DFT results

With r2SCAN meta-GGA, we obtain for a (101)-oriented surface of Cl4K2O2Os (No. 139) (16.3 Å film) an electron affinity of 4.36 eV.

With optB88-vdW, we obtain for Hf4Co7Ge6 (Im-3m) a density of states within about 0.4 eV of the Fermi level of 0.524 states/eV per atom.